Simulation summary

a-InGaZnO (In:Ga:Zn = 4:1:1), O atom (neighbours Ga at 1.88 Å (which has 4 O), Zn at 1.94 Å (4 O), In at 2.22 Å (5 O), In at 2.52 Å (6 O); 2.63 Å from the defect) at an O vacancy holding one H (charge +1; as H on metal; the missing O was bonded to 2 In, 1 Ga and 1 Zn; nearest metals Ga at 2.0 Å, Zn at 2.2 Å, In at 2.4 Å, In at 2.6 Å and In at 2.8 Å) | HSE06 ΔSCF on r2SCAN geometries (remark: not checked against measurements; a learned potential made the glass; without the cell's charged background, about 0.2 eV higher per unit of positive charge) | EB(O 1s) − ⟨EB(O 1s, defect-free film)⟩: 0.90 eV
CO on Rh(111) with 7.9 preadsorbed O atoms per nm², 1.01 nm² cell | RPBE//rev-vdW-DF2 (remark: the same calculation in rev-vdW-DF2 missed its lab check on clean surfaces; the layer rearranges into a higher form than its reference, and a lower one may exist; the search may have missed a lower arrangement of the layer) | adsorption energy (negative values indicate binding): -0.90 eV | change in adsorption energy relative to the clean surface (positive = weaker binding): 0.69 eV
3C-SiC crystal (F-43m) with 1.8×10²¹ boron atoms per cubic centimeter incorporated on 3.7% of its carbon sites, periodic array of neutral dopants, at the undoped r2SCAN lattice, no spin-orbit coupling | r2SCAN meta-GGA (remark: not checked against measurements; its carriers are neither clearly free nor bound) | magnetic moment per dopant atom: 0.61 Bohr magnetons | on-site magnetic moment of boron: 0.11 Bohr magnetons | contribution of B's neighbours to the magnetic moment: 0.06 Bohr magnetons
the gas-phase dissociative ionization e⁻ + MnBr(CO)3 → MnBr(CO)2 + CO⁺ + 2 e⁻ | ωB97M-V//ωB97X-D3(BJ) (remark: not checked against measurements) | thermochemical reaction threshold ΔE(0 K): 14.77 eV